Calculated properties

At the HSE06 + SOC level, electrons in LiYSe2 in R-3m shows a S (300 K, doping 1e+18 cm⁻³) of -507 μV K⁻¹, a S (300 K, doping 1e+19 cm⁻³) of -311 μV K⁻¹, a S (300 K, doping 1e+20 cm⁻³) of -134 μV K⁻¹ and a S (300 K, doping 1e+21 cm⁻³) of -35 μV K⁻¹.

According to HSE06 + SOC, conduction electrons in Al1 Fe1 Hf1 Ir1 in F4̄3m has a S (300 K, doping 1e+18 cm⁻³) of -702 μV K⁻¹, a S (300 K, doping 1e+19 cm⁻³) of -504 μV K⁻¹, a S (300 K, doping 1e+20 cm⁻³) of -306 μV K⁻¹ and a S (300 K, doping 1e+21 cm⁻³) of -119 μV K⁻¹.

At the r²SCAN + SOC level, conduction electrons in Al6 Ca4 O12 Te1 in I4̄3m shows a S (300 K, doping 1e+18 cm⁻³) of -375 μV K⁻¹, a S (300 K, doping 1e+19 cm⁻³) of -187 μV K⁻¹ and a S (300 K, doping 1e+20 cm⁻³) of -56 μV K⁻¹.

According to r²SCAN + SOC, positive charge carriers (holes) in beta-SrNH has a S (300 K, doping 1e+18 cm⁻³) of 535 μV K⁻¹, a S (300 K, doping 1e+19 cm⁻³) of 341 μV K⁻¹, a S (300 K, doping 1e+20 cm⁻³) of 178 μV K⁻¹ and a S (300 K, doping 1e+21 cm⁻³) of 80 μV K⁻¹.